Computed values

InN (11-20) surface, 9.0 Å slab by PBEsol+D3 => surface formation energy 1.64 J/m²
Bi4S3Te3 in Cm, #8, nanosheet, thickness of 2 layers by PBE+D3(BJ) => mean nearest-neighbour (NN) spacing 2.912 Å, separation of the outermost nuclei along the surface normal 17.04 Å, average layer-to-layer distance 9.722 Å
rutile-type SiO2 (100) surface, 10.5 Å slab by non-SCC DFTB (tight binding) => surface formation energy 0.88 J/m²; vs experimental value: SiO2 (phase not stated): mean surface energy = 0.2577 J/m² (powder, filler surface in air, sum of dispersion and polar components, gravimetric wetting measurement)
Pd, Ir substitutional, 1 in every 27 substituted by DFT (PBEsol) => cell length a 3.870 Å, average distance from the dopant site to its 12 nearest neighbors 2.724 Å, volume change per atom -0.177 %
rhombohedral Sb in R-3m, (11-20) surface, 8.8 Å film by DFT (PBE) => WF 4.32 eV; vs experimental value: Sb (R-3m): work function = 4.55 eV (polycrystal, preferred literature value)
PbBr2 in P3m1, #156, nanosheet, thickness of 2 layers by HSE06@PBE => valence band maximum below the vacuum level 7.41 eV
In2CS in P3m1, (11-20) surface, 3.8 Å film by rSCAN (remark: doubtful: it includes the strain energy of another functional's geometry) => surface formation energy 0.72 J/m²
Mg2ZnO3 (010) surface in Immm, #71, 4.3 Å slab by r²SCAN+rVV10 => surface formation energy 1.17 J/m²